First-principles data

formula  case  method  remark  result
an α-In2Se3-type monolayer of Ga2Se3  at -2% biaxial strain, uniform polarization reversal at fixed lattice, starting with the fourfold metal below and sixfold above, s is the path length over all atoms  r2SCAN+rVV10  not checked against measurements  energy relative to the start at s = 0.32 Å 6.2 meV per 5-atom cell; energy relative to the start at s = 0.63 Å 21.7 meV per 5-atom cell; energy relative to the start at s = 0.95 Å 42.5 meV per 5-atom cell; energy relative to the start at s = 1.23 Å 58.3 meV per 5-atom cell; energy relative to the start at s = 1.51 Å 67.9 meV per 5-atom cell; energy relative to the start at s = 1.9 Å 70.5 meV per 5-atom cell
reaction SiN(C(CH3)(NCH(CH3)2))(CH(CH3)2)* → iPr-amd* + Si* on Si-terminated NiSi2(111)  iPr-amd: N,N'-diisopropylacetamidinate  r2SCAN+rVV10//rev-vdW-DF2  the same calculation in rev-vdW-DF2 missed its lab check  activation barrier from the adsorbed reactant 1.14 eV